compound & symmetry & functional & incompressibility [GPa] \\
\hline
CdCu$_2$SiS$_2$Se$_2$ & C2, monoclinic & HSE06 & 68 \\